First-principles data

[PBEsol] Ca4Au4Sb3As (space group Imm2, No. 44) (remark: without LO-TO splitting): highest zone-center phonon = 203 cm⁻¹
[r²SCAN] Cd4Hg2Se4TeS (space group Cm, No. 8) (remark: without LO-TO splitting): highest zone-center phonon = 254 cm⁻¹
[MACE-MPA-0 (machine-learned potential)] LuScSi2O7 (space group C2, No. 5) (remark: without LO-TO splitting): highest zone-center phonon = 1064 cm⁻¹
[r²SCAN] ScGaAl2N4 (space group Cmmm, No. 65), uniaxial strain ε = -0.75% along [100] (remark: without LO-TO splitting): highest zone-center phonon = 764 cm⁻¹
[r²SCAN] In2Al5As6Sb (space group R3m, No. 160), -0.75% isotropic strain within the (0001) plane (remark: without LO-TO splitting): highest zone-center phonon = 380 cm⁻¹
[PET-OMAD-S (machine-learned potential)] Sc3YAl2N6 (space group P-3m1) (remark: without LO-TO splitting): highest zone-center phonon = 676 cm⁻¹
[PBEsol] Sn4SiGe3 (space group Cm, No. 8), uniaxial strain ε = -0.5% along [001] (remark: without LO-TO splitting): highest zone-center phonon = 351 cm⁻¹
[r²SCAN] NaClF6 (space group R-3, No. 148) (remark: without LO-TO splitting): highest zone-center phonon = 570 cm⁻¹